DFT results

r2SCAN+rVV10 gives a free-standing (110) film of 8 cation layers cut from cubic (Fm-3m) HfO2 (with 3 H2O taken up on each face per 36 Å² cell) (remark: not checked against measurements; the film left that phase as it relaxed, and what it became depends on the search; some molecules are loosely bound and turn easily; sensitive to the arrangement of H) a magnitude of the vacuum-level offset between the two faces of 1.42 eV.
LDA on r2SCAN+rVV10 geometries predicts that a free-standing (-111) film of 5 cation layers cut from monoclinic (P21/c) Hf0.5Zr0.5O2 (Hf and Zr in alternate planes, with 1 H2O taken up on each face per 44 Å² cell) (remark: not checked against measurements; sensitive to the arrangement of H) has a magnitude of the vacuum-level offset between the two faces of 0.53 eV.
LDA on r2SCAN+rVV10 geometries gives a free-standing (201) slab of antipolar orthorhombic (Pbca) ZrO2 with 8 cation layers (indices for (a, b, c) = (10.1, 5.3, 5.1) Å, 3 H2O(ads) per 75 Å² on each side) (remark: not checked against measurements; sensitive to the arrangement of H) a magnitude of the vacuum-level offset between the two faces of 0.00 eV.
r2SCAN+rVV10 gives a free-standing (0001) film of 8 cation layers cut from α (corundum, R-3c) Al2O3 (indexed on a 4.8 × 4.8 × 13.0 Å cell, with 2 H2O taken up on each face per 20 Å² cell) (remark: not checked against measurements; some molecules are loosely bound and turn easily; sensitive to the arrangement of H) a magnitude of the vacuum-level offset between the two faces of 0.00 eV and an ionization energy shift with respect to the bare film (referenced to the bulk band edge, average of both faces) of 0.60 eV.
r2SCAN+rVV10 predicts that a freestanding rutile-type TiO2 (P42/mnm) nanosheet with (100) faces and a thickness of 6 cation layers (double-sided adsorption, 3 H2O per side per (2×2) cell of 54 Å²) (remark: not checked against measurements; sensitive to the arrangement of H) has a magnitude of the vacuum-level offset between the two faces of 0.00 eV and an ionization energy shift with respect to the bare film (referenced to the bulk band edge, average of both faces) of -1.16 eV.
r2SCAN+rVV10 predicts that an unsupported 8-cation-layer slab model of the (110) surface of cubic fluorite CeO2 (Fm-3m) (2 × (O → NH) per face per cell, cell area 42 Å²) (remark: not checked against measurements; sensitive to the arrangement of H) has a magnitude of the vacuum-level offset between the two faces of 0.00 eV and an ionization energy shift with respect to the bare film (referenced to the bulk band edge, average of both faces) of 0.00 eV.